Computed values

MACE-MPA-0 (machine-learned potential) run on IrNi5CuAg [Immm] finished: bulk modulus B0 = 191 GPa
PBEsol+D3 run on Mg2CdZnTe4 [I-42m] finished: calculated E_gap = 1.83 eV
GGA-PBEsol run on Au2NiSn [R3m] (remark: without LO-TO splitting) finished: highest-frequency Γ mode without LO–TO splitting = 209 cm^-1
HLE16 run on C5H4Br2OS2 [C2/c] finished: electron effective mass = 2.73 m_0
HSE run on TaMoCo3Ni3 [Amm2] finished: ΔEf = 0.18 eV per atom
GGA-PBEsol run on Zr2BiN [P63/mmc] finished: volume per atom = 17.7 Å³ per atom
MACE-MPA-0 (machine-learned potential) run on NaGaCl3Br [Cm], Cm order with 50% unlike pairs (remark: doubtful: a label or description may not fit the structure that was computed) finished: energy relative to the ordered P1 structure = -0.007 meV per atom
PBEsol+DMFT run on MnHgF2 [C2/m] finished: largest screened d-shell local moment in the paramagnetic phase = 4.923 Bohr magnetons, largest instantaneous d-shell moment m_inst = 4.931 Bohr magnetons
rSCAN run on LuGaO3 [Pm-3m] finished: electron effective mass = 0.50 m_0
rev-vdW-DF2 run on Nb3Te2 [I4/mmm] finished: density of states within about 0.2 eV of the Fermi energy = 0.498 states/eV per atom, Hill-averaged shear modulus GH = 32.76 GPa, Hill-averaged Young's modulus = 83.97 GPa, elastic modulus C11 = 202.6 GPa, elastic modulus C12 = 66.70 GPa, elastic modulus C13 = 22.22 GPa
GGA-PBEsol run on Nb6Mg3Ag [Amm2], at the lattice parameters of Nb6AgHg3 finished: calculated E_gap = 0.00 eV
r²SCAN run on Ir4SiGe [Pmn21], [100], [001] shear strain component = +5.4% finished: density of states within about 0.4 eV of the Fermi energy = 0.479 states/eV per atom, E_strained − E_unstrained = 13.72 meV per atom, shear stress = 5.766 GPa
rVV10 run on C4H8N12S6 [P21/c] finished: volume per atom = 12.5 Å³ per atom
PET-OMat-S (machine-learned potential) run on La2Pd4Pt2Si [C2/m] finished: bulk modulus B0 = 123 GPa
GGA-PBEsol run on La2Pd4Al3Si [P-4m2] (remark: doubtful) finished: density of states within about 0.2 eV of the Fermi energy = 0.652 states/eV per atom
r2SCAN+SOC run on Zr4Ga3Al [Pmm2] finished: volume per atom = 19.4 Å³ per atom